[r2SCAN with HSE06 band edges] Dy2O3 [Ia-3], Ru on Dy's site, on the 8a site with 6 O neighbours at a mean 2.28 Å, in the growth that favours it most, with chemical potentials relative to the elements of 0 eV for Ru and -6.49 eV for Dy (remark: the defect may not keep this charge in a larger cell; an unsure finite-size correction; the guest's 4f shell is frozen; not checked against measurements): formation energy with Fermi level at valence band top (charge +5) = -3.42 eV
[r2SCAN+rVV10 with HSE06 band edges] ordered Ga0.5Al0.5Sb [P-4m2], Cd replacing Ga, ordered alloy, at the chemical-potential limit that minimizes the defect formation energy, μ_Cd = 0 eV and μ_Ga = -0.25 eV referenced to the elements (remark: not checked against measurements): formation energy with Fermi level at valence band top (charge -1) = 0.83 eV, formation energy with Fermi level in mid gap = 0.28 eV
[r2SCAN with HSE06 band edges] ordered Ga0.875Al0.125As [F-43m], La replacing Ga, ordered alloy, lattice site 4a, coordination shell As ×4 at avg. 2.46 Å, best-case growth for forming this defect, Δμ(La) = -2.77 eV, Δμ(Ga) = -0.02 eV w.r.t. the pure elements (remark: not converged with the cell's size; not checked against measurements): formation energy with Fermi level at valence band top (charge +2) = 3.29 eV, formation energy with Fermi level at valence band top (charge 0) = 2.95 eV, formation energy with Fermi level in mid gap = 2.95 eV
[r2SCAN with HSE06 band edges] ordered In0.5Al0.5P [P-4m2], La replacing In, under the most favourable growth conditions for the dopant, Δμ_La = -2.87 eV and Δμ_In = 0 eV relative to the elemental phases (remark: not checked against measurements): formation energy with Fermi level at valence band top (charge 0) = 2.27 eV, formation energy with Fermi level in mid gap = 2.27 eV
[r2SCAN with HSE06 band edges] Zn4SeS3 [P-43m], interstitial Au, an ordered alloy, in the growth that favours it most, with chemical potentials relative to the elements of 0 eV for Au (remark: a lower state may be missing; not checked against measurements): formation energy with Fermi level at valence band top (charge +2) = 1.56 eV, formation energy with Fermi level at valence band top (charge +1) = 0.88 eV, formation energy with Fermi level at valence band top (charge -1) = 6.16 eV, formation energy with Fermi level in mid gap = 2.40 eV
[r2SCAN+rVV10 with HSE06 band edges] ordered AlSb0.5As0.5 [P-4m2], N interstitial, chemically ordered alloy, growth conditions giving the lowest formation energy, Δμ(N) = -2.87 eV with respect to elemental N (remark: a lower state may be missing; not checked against measurements): formation energy with Fermi level at valence band top (charge +1) = 3.52 eV, formation energy with Fermi level at valence band top (charge 0) = 3.87 eV, formation energy with Fermi level at valence band top (charge -1) = 5.37 eV, formation energy with Fermi level at valence band top (charge -2) = 5.73 eV, formation energy with Fermi level at valence band top (charge -3) = 6.83 eV, formation energy with Fermi level in mid gap = 3.87 eV
[r2SCAN+rVV10 with HSE06 band edges + a hydrogenic model with r2SCAN's band mass] BiSbTe3 [P2/m], Ag replacing Sb, ordered alloy, at the chemical-potential limit that minimizes the defect formation energy, μ_Ag = -0.12 eV and μ_Sb = -0.33 eV referenced to the elements (remark: an unsure finite-size correction; not checked against measurements): formation energy with Fermi level at valence band top (charge 0) = 0.66 eV, formation energy with Fermi level at valence band top (charge -1) = 0.67 eV
[r2SCAN with HSE06 band edges] luzonite Ga0.75Al0.25As [P-43m], Cr interstitial, chemically ordered alloy, growth conditions giving the lowest formation energy, Δμ(Cr) = -0.07 eV with respect to elemental Cr (remark: a lower state may be missing; an unsure finite-size correction; not checked against measurements): formation energy with Fermi level at valence band top (charge +3) = 1.61 eV
[r2SCAN with HSE06 band edges] YAG (Y3Al5O12) [Ia-3d], Ni interstitial, growth conditions chosen to minimise the dopant's formation energy, Ni chemical potential 0 eV referenced to the element (remark: a lower state may be missing; an unsure finite-size correction; not checked against measurements): formation energy with Fermi level at valence band top (charge +4) = -3.43 eV, formation energy with Fermi level at valence band top (charge +3) = -3.03 eV
[r2SCAN with HSE06 band edges] ordered In0.25Al0.75P [P-43m], Ga replacing In, ordered alloy, at the chemical-potential limit that minimizes the defect formation energy, μ_Ga = -1.05 eV and μ_In = -0.76 eV referenced to the elements (remark: not checked against measurements): formation energy with Fermi level at valence band top (charge 0) = -0.05 eV, formation energy with Fermi level in mid gap = -0.05 eV
[r2SCAN with HSE06 band edges] yttrium aluminum nitride YAl3N4 [Cm], Ni interstitial, chemically ordered alloy, growth conditions giving the lowest formation energy, Δμ(Ni) = 0 eV with respect to elemental Ni (remark: a lower state may be missing; not checked against measurements): formation energy with Fermi level at valence band top (charge -1) = 6.11 eV, formation energy with Fermi level at valence band top (charge -2) = 9.33 eV
[r2SCAN+rVV10 with HSE06 band edges] ordered GeSe0.25S0.75 [P-1], Sb replacing S, ordered alloy, Wyckoff position 2i, coordinated by 3 Ge at a mean distance of 2.44 Å, growth conditions minimizing its formation energy, μ_Sb = 0 eV and μ_S = -0.6 eV referenced to the elemental phases (remark: not checked against measurements): formation energy with Fermi level at valence band top (charge +1) = 1.19 eV, formation energy with Fermi level at valence band top (charge 0) = 1.51 eV, formation energy with Fermi level at valence band top (charge -1) = 1.77 eV, formation energy with Fermi level in mid gap = 0.97 eV
[r2SCAN with HSE06 band edges] MgZnO2 [Pmc21], Co on Mg's site, an ordered alloy, in the growth that favours it most, with chemical potentials relative to the elements of 0 eV for Co and -3.52 eV for Mg (remark: the host itself is unstable; the chemical potentials are unsure; not checked against measurements): formation energy with Fermi level at valence band top (charge +2) = -2.56 eV, formation energy with Fermi level at valence band top (charge +1) = -1.98 eV, formation energy with Fermi level at valence band top (charge 0) = -0.02 eV, formation energy with Fermi level in mid gap = -0.05 eV
[r2SCAN with HSE06 band edges] zinc tin oxide Zn2SnO4 [P4122], F interstitial, growth conditions chosen to minimise the dopant's formation energy, F chemical potential -2.81 eV referenced to the element (remark: a lower state may be missing; the guest may have taken a host atom's site; not checked against measurements): formation energy with Fermi level at valence band top (charge +2) = 0.38 eV, formation energy with Fermi level at valence band top (charge +1) = 1.48 eV
[r2SCAN+rVV10 with HSE06 band edges] ordered Mg0.5Zn0.5Se [P-4m2], Ba replacing Zn, ordered alloy, at the chemical-potential limit that minimizes the defect formation energy, μ_Ba = -3.17 eV and μ_Zn = 0 eV referenced to the elements (remark: a lower state may be missing; not converged with the cell's size; not checked against measurements): formation energy with Fermi level at valence band top (charge +2) = 1.80 eV
[r2SCAN with HSE06 band edges] monoclinic ZrO2 [P21/c], B replacing Zr, μ_B = 0 eV and μ_Zr = 0 eV, referenced to the elements (remark: not checked against measurements): formation energy with Fermi level at valence band top (charge +2) = 4.99 eV
[r2SCAN+rVV10 with HSE06 band edges] InSb-I, Ag interstitial, growth conditions chosen to minimise the dopant's formation energy, Ag chemical potential 0 eV referenced to the element (remark: an unsure finite-size correction; a lower state may be missing; not checked against measurements): formation energy with Fermi level at valence band top (charge +1) = 0.58 eV, formation energy with Fermi level in mid gap = 0.76 eV
[HSE06 hybrid DFT] ordered Hf0.5Zr0.5O2 [Cmmm], Au interstitial, chemical potentials referenced to the elemental phases (remark: a lower state may be missing; an unsure finite-size correction; not checked against measurements): formation energy with Fermi level at valence band top (charge +5) = -2.90 eV
[r2SCAN with HSE06 band edges] tetragonal MgF2, W interstitial, growth conditions chosen to minimise the dopant's formation energy, W chemical potential 0 eV referenced to the element (remark: a lower state may be missing; an unsure finite-size correction; not checked against measurements): formation energy with Fermi level at valence band top (charge +6) = -10.69 eV, formation energy with Fermi level at valence band top (charge +5) = -10.84 eV, formation energy with Fermi level at valence band top (charge +4) = -9.53 eV, formation energy with Fermi level at valence band top (charge +3) = -7.22 eV, formation energy with Fermi level at valence band top (charge +2) = -1.40 eV, formation energy with Fermi level in mid gap = 6.98 eV
[r2SCAN+rVV10 with HSE06 band edges] zinc blende AlSb, Cu replacing Al, under the most favourable growth conditions for the dopant, Δμ_Cu = -0.11 eV and Δμ_Al = -0.48 eV relative to the elemental phases (remark: not checked against measurements): formation energy with Fermi level at valence band top (charge -1) = 2.10 eV, formation energy with Fermi level at valence band top (charge -2) = 2.94 eV, formation energy with Fermi level in mid gap = 1.19 eV
[r2SCAN with HSE06 band edges] HfSiO4 [I41/amd], Cu replacing Hf, under the most favourable growth conditions for the dopant, Δμ_Cu = -0.47 eV and Δμ_Hf = -9.45 eV relative to the elemental phases (remark: an unsure finite-size correction; not checked against measurements): formation energy with Fermi level at valence band top (charge -3) = 13.29 eV
[r2SCAN with HSE06 band edges] alpha-quartz GeO2 [P3121], Cd replacing Ge, under the most favourable growth conditions for the dopant, Δμ_Cd = -1.98 eV and Δμ_Ge = -3.08 eV relative to the elemental phases (remark: not converged with the cell's size; not checked against measurements): formation energy with Fermi level at valence band top (charge +3) = 0.32 eV, formation energy with Fermi level at valence band top (charge +2) = 1.52 eV, formation energy with Fermi level at valence band top (charge +1) = 3.52 eV, formation energy with Fermi level at valence band top (charge 0) = 5.38 eV, formation energy with Fermi level at valence band top (charge -2) = 11.03 eV
[HSE06 hybrid DFT] ordered Sc0.125Al0.875N [Cm], Mn interstitial, chemically ordered alloy, elemental reservoirs (Δμ_i = 0 for all species) (remark: a lower state may be missing; a hybrid suits this metal reservoir poorly; not checked against measurements): formation energy with Fermi level at valence band top (charge -1) = 10.49 eV
[r2SCAN+rVV10 with HSE06 band edges] wurtzite CdSe [P63mc], Ag interstitial, growth conditions chosen to minimise the dopant's formation energy, Ag chemical potential 0 eV referenced to the element (remark: a lower state may be missing; not checked against measurements): formation energy with Fermi level at valence band top (charge +1) = -0.24 eV, formation energy with Fermi level in mid gap = 0.55 eV
[r2SCAN with HSE06 band edges] ordered In0.25Al0.75As [P-43m], Mo interstitial, chemically ordered alloy, growth conditions giving the lowest formation energy, Δμ(Mo) = -0.12 eV with respect to elemental Mo (remark: a lower state may be missing; an unsure finite-size correction; not checked against measurements): formation energy with Fermi level at valence band top (charge +3) = 1.88 eV
[r2SCAN with HSE06 band edges + a polaron self-interaction correction] MgZn3Se4 [P-43m], Bi on Zn's site, an ordered alloy, in the growth that favours it most, with chemical potentials relative to the elements of 0 eV for Bi and -0.99 eV for Zn (remark: not converged with the cell's size; not checked against measurements): formation energy with Fermi level at valence band top (charge 0) = 1.70 eV
[r2SCAN+rVV10 with HSE06 band edges] cristobalite-like GeSe2 [I-42d], Ru replacing Ge, under the most favourable growth conditions for the dopant, Δμ_Ru = -0.8 eV and Δμ_Ge = -0.06 eV relative to the elemental phases (remark: an unsure finite-size correction; not checked against measurements): formation energy with Fermi level at valence band top (charge -4) = 10.45 eV
[r2SCAN with HSE06 band edges] zinc blende ZnSe [F-43m], Re replacing Zn, μ_Re = 0 eV and μ_Zn = 0 eV, referenced to the elements (remark: not checked against measurements): formation energy with Fermi level at valence band top (charge +2) = 2.58 eV, formation energy with Fermi level at valence band top (charge +1) = 3.13 eV, formation energy with Fermi level at valence band top (charge 0) = 4.80 eV, formation energy with Fermi level at valence band top (charge -1) = 7.60 eV, formation energy with Fermi level in mid gap = 4.34 eV
[r2SCAN with HSE06 band edges] BN [F-43m], Rh on B's site, in the growth that favours it most, with chemical potentials relative to the elements of 0 eV for Rh and -1.6 eV for B (remark: not converged with the cell's size; an unsure finite-size correction; not checked against measurements): formation energy with Fermi level at valence band top (charge +2) = 5.72 eV, formation energy with Fermi level at valence band top (charge -3) = 25.61 eV
[r2SCAN with HSE06 band edges] m-HfO2, As replacing O, site symmetry label 4e, neighbours 3 Hf and 1 O, mean separation 2.19 Å, best-case growth environment, elemental-referenced chemical potentials of -0.22 eV (As) and -4.67 eV (O) (remark: not checked against measurements): formation energy with Fermi level at valence band top (charge -3) = 19.53 eV
[r2SCAN with HSE06 band edges] Ta3N5 [Cmcm], interstitial F, with chemical potentials relative to the elements of -3.83 eV for F (remark: a lower state may be missing; not checked against measurements): formation energy with Fermi level at valence band top (charge +4) = -0.91 eV
[r2SCAN with HSE06 band edges + a hydrogenic model with r2SCAN's band mass] ordered Ga0.25Al0.75P [P-43m], Se replacing P, ordered alloy, at the chemical-potential limit that minimizes the defect formation energy, μ_Se = -1.38 eV and μ_P = -1.04 eV referenced to the elements (remark: not checked against measurements): formation energy with Fermi level at valence band top (charge 0) = 1.04 eV